According to r²SCAN, the yttrium cobalt germanide YCo2Ge2 (I4/mmm) has a modulus of rigidity (G) of 74 GPa and a Young modulus of 185 GPa.